DFT results

| Compound | Space group | Case | Method | Result |
|---|---|---|---|---|
| ZrTiSi4 | F222 | - | GGA-PBEsol | mean atomic volume 15.1 A^3/atom |
| Co6HfZr2Si6 | C2/m | +3% equibiaxial strain in (100), other strain components zero | SevenNet-l3i5 (machine-learned potential) | strain energy 28.24 meV/atom; avg. in-plane stress (+ = tension) 10.41 GPa |